Computed values

We ran r2SCAN+rVV10 on LiCuSiS3 [P4_2/mnm] and found that its magnetic moment is 0.00 μ_B/atom.
We ran r2SCAN+rVV10 on BaLuGaO2Se2 [P2_1/c] and found that its magnetic moment is 0.00 μ_B/atom.
We ran DFT-r2SCAN on Sr2TiGeO6 [Fm-3m] and found that its density ρ is 5.69 g/cc, its formation energy with respect to competing phases is 9 meV/atom and its E_coh is 5.90 eV atom⁻¹.
When the thallium tin niobium sulfide TlSnNb2S4 [P-3m1] is calculated with r2SCAN+rVV10, the average volume per atom is 20.7 Å³/atom.
We ran HSEsol on BeCd7SnSi7As12P4 [P1] and found that its calculated E_gap is 1.78 eV.
When Mg5PtIn [P4/mmm] is calculated with DFT-r2SCAN, the average volume per atom is 21.0 Å³/atom.
When the Ti-Pd-Zn-Ga compound Ti4PdZnGa10 [P4/mmm] is calculated with DFT-r2SCAN, the shear modulus G is 64 GPa and the Young's modulus E is 163 GPa.
When Hf16AgC12S8 [P-3m1] is calculated with DFT-r2SCAN, the magnetic moment is 0.00 μ_B/atom.